Simulation summary

At the r²SCAN level, Bi5 Na14 (space group I-4) shows a magnetic moment of 0.0 μB/atom. At the r²SCAN level, CaAuCd (space group P-62m) shows a magnetic moment of 0.0 μB/atom.